compound  case  method  remark  electron capture barrier from Marcus theory (initial charge state +2) [eV]
baddeleyite-type hafnium(IV) oxide  interstitial copper atom, total spin moment of 1 μB in the +2 charge state and 0 μB in the +1 charge state  DD-r2SCAN  one vibration describes it poorly; other motions may carry the capture; such barriers missed their lab check, and real ones can be far lower  0.46